Calculated properties

Calculations on Sr2MgAl3 in Cm with HSE06 yield a formation energy of -0.22 eV/atom. Calculations on Cr₇Ge in Pm3̄ with RPA@r2SCAN yield a formation energy of 0.00 eV/atom. Calculations on V₂Mn₃CoGa₂ in R3m with MACE-MPA-0 (machine-learned potential) yield a formation energy of -0.28 eV/atom. Calculations on W₂CoNiAl₄ in P4/mmm with HSE06 (remark: doubtful: it includes the strain energy of another functional's geometry) yield a formation energy of -0.23 eV/atom. Calculations on Mg₂Ge₂PSb₃ in C2 with r2SCAN yield a formation energy of -0.18 eV/atom. Calculations on Al₂Nb₂C₃ in C2/m with PBEsol yield a formation energy of -0.04 eV/atom. With PET-MAD-S 1.6 (machine-learned potential), we obtain for L12 AgCu₃ a formation energy of 0.09 eV/atom. Calculations on Ti₂Sn in P6₃/mmc with RPA@r2SCAN (remark: doubtful: it includes the strain energy of another functional's geometry) yield a formation energy of -0.38 eV/atom. Calculations on Sc2CuAgTe4 in Ima2 with PET-MAD-S 1.6 (machine-learned potential) yield a formation energy of -0.93 eV/atom. Calculations on NbSe in P-6m2 with r2SCAN yield a formation energy of -0.68 eV/atom. Calculations on Au₈Pb₂Sb in C2/m with PET-MAD-S 1.6 (machine-learned potential) yield a formation energy of 0.04 eV/atom. Calculations on Ni₃AuCu₂ in P6/mmm with PBEsol yield a formation energy of 0.33 eV/atom.